Q: What does r2SCAN give for Ag2CdPbS4 (I-42m) (remark: without LO-TO splitting)?
A: The highest Γ-point phonon frequency is 288 cm-1.

Q: What does r2SCAN give for ZnCdO2 (P-4m2)?
A: The alloy formation enthalpy from the F4̄3m parent compounds ZnO and CdO is 23.57 meV per atom.